Calculated properties

When TiNb3Si2 [Fmm2] is calculated with PET-OMat-S (machine-learned potential), the volume is 16.3 Å³/atom. We ran DFT (PBEsol) on Cu<sub>7</sub>Pt<sub>3</sub> [C2/m, monoclinic] and found that its volume is 12.5 Å³/atom.